DFT results

Calculations on the (010) face of zinc telluride in Pmmn (13.2 Å thick film) with BEEF-vdW yield a valence band maximum below the vacuum level of 5.32 eV. In the lab, ZnTe (cubic) shows an ionisation energy of 5.76 eV (298 K, photoelectric threshold). With PBE0@PBE, we obtain for the (11-20) surface of Cd2HgS3 in P3m1 (8.3 Å film) a valence band maximum below the vacuum level of 6.86 eV.